formula & case & functional & remark & net Mo growth per cycle (200 °C) [atoms/nm²] \\
\hline
thermal-mode ALD Mo on Mo(110) (precursor: Mo(C$_{6}$H$_{6}$)$_{2}$, co-reactant: NH$_{3}$) & doses: 10 Pa for 2 s then 100 Pa for 10 s, with 5 s purges & a mean-field microkinetic model on RPBE//rev-vdW-DF2 (worse than guessing on published processes) & this model missed its lab check; the model has no sink for the precursor's carbon, so any that stays limits growth; self-limited growth, with solid Mo2C favoured; growth that counts as self-limited may still rise with the dose & 3.7 \\